Compound	System	Method	Result
NaCl-type lanthanum monophosphide	under biaxial strain of -1.2% in the (001) plane	RPBE	total energy per atom referenced to zero strain 4.753 meV per atom; average in-plane stress (tensile positive) -2.239 GPa
HfSSe	free-standing 2D crystal, +1.6% uniaxial strain along the shortest lattice vector	r2SCAN	hole eff. mass (directional harmonic avg.) 0.217 m₀